TaCu4 (space group I4/m) by r2SCAN meta-GGA -> mean atomic volume 12.8 Å^3/atom
BiMg2HgAl5Te9 (space group P1) by r2SCAN+rVV10 -> formation energy per atom -0.55 eV atom⁻¹
Ba$_2$FeO$_8$W (space group I-4, tetragonal) by r2SCAN meta-GGA -> shear modulus 23 GPa, E 61 GPa
NbOsTaW (space group F-43m, cubic), (110) surface plane by r2SCAN meta-GGA -> surface energy 3.13 J/m^2
GaRbS$_5$Zn$_3$ (space group C2/c, monoclinic), phosphorus replacing sulfur by r2SCAN, against HSE06's band edges -> acceptor transition level relative to the valence band maximum 1.30 eV, ionisation energy of the defect's deepest level with respect to the closer band edge 1.30 eV, defect emission peak energy 1.76 eV, defect capture barrier E$_b$ (classical) 1.98 eV
Sr2Mn2O5 (space group Pbam) by r2SCAN+U -> formation energy per atom -2.61 eV atom⁻¹
As$_{16}$Cu$_2$MoSn$_7$Zn$_6$ (space group P-4, tetragonal) by r2SCAN+rVV10 (remark: the magnetic order is undecided) -> maximum local moment m$_{max}$ 1.11 Bohr magnetons, magnetization 0.02 T, absolute DOS spin polarization at E$_F$ 23 %, energy of the lowest non-ferromagnetic order relative to the ferromagnetic state 2 meV per magnetic atom
In$_2$Na$_3$S$_6$Sc (space group C2/m, monoclinic) by r2SCAN meta-GGA -> crystal density 3.57 g/cc, E$_{compound}$ − E$_{competing}$ phases 19 meV per atom, cohesive energy 3.87 eV atom⁻¹
GeNb$_2$Te$_4$ (space group P2$_1$/c, monoclinic) by QSGW with the vertex -> E$_g$ (QSGW with vertex corrections) 0.18 eV, E$_g$^dir (QSGW + vertex) 0.53 eV
N$_{18}$Ta$_{35}$W (space group P1, triclinic) by r2SCAN meta-GGA -> shear modulus 160 GPa, E 408 GPa
Cu$_2$La$_2$O$_5$ (space group Pm, monoclinic) by r2SCAN+U -> crystal density 5.52 g/cc, E$_{compound}$ − E$_{competing}$ phases 91 meV per atom
CdGeIn$_3$N$_5$ (space group P2$_1$, monoclinic) by r2SCAN meta-GGA -> crystal density 6.83 g/cc, E$_{compound}$ − E$_{competing}$ phases 8 meV per atom, cohesive energy 3.71 eV atom⁻¹
CuHgZnAlTe4 (space group I-4) by r2SCAN+rVV10 -> formation energy per atom -0.37 eV atom⁻¹
Co$_3$CuNi$_2$Te$_2$ (space group P3m1, trigonal) by r2SCAN meta-GGA -> shear modulus 13 GPa, E 37 GPa
Cu$_9$RbSn$_4$ (space group R-3m, rhombohedral) by r2SCAN+rVV10 -> mean atomic volume 18.2 Å^3/atom
CaMn$_3$O$_4$ (space group Pm-3m, cubic) by r2SCAN+U -> bulk elastic modulus 147 GPa